## CsLaTi2Se6 in P-6m2, on the lattice of CsLaZr2Se6
LAK results
N(E) within ~0.2 eV of EF: 0.182 states/eV per atom

## ZrTaCu2 in P4mm
revPBE results
N(E) within ~0.4 eV of EF: 0.925 states/eV per atom

## ordered CdS0.75Se0.25 in Pmm2, -0.8% equibiaxial strain in (001)
DFT-PBE results
average volume per atom: 26.8 Å^3/atom

## ordered Si0.5Ge0.5 in Pmma, -0.5% equibiaxial strain in (001)
DFT-PBE results
longest Si–X distance (X = first-shell neighbor): 2.419 Å
strain perpendicular to the (001) plane: 0.361 %